We ran r2SCAN on cubic GaN2PdTi6 (Fm-3m) and found that its magnetic moment is 0.17 μB/atom.